Computed values

## SF4 on Ir(111) bearing a (2×2) quarter layer of O at fcc sites, adsorbed without dissociation, 0.98/nm²
r²SCAN+rVV10 results
remark: at best metastable, as a reacted form is lower in r2SCAN+rVV10
length of the shortest adsorbate-to-surface S-Ir bond: 2.23 Å
maximum adsorption-induced S–F bond length change: -0.018 Å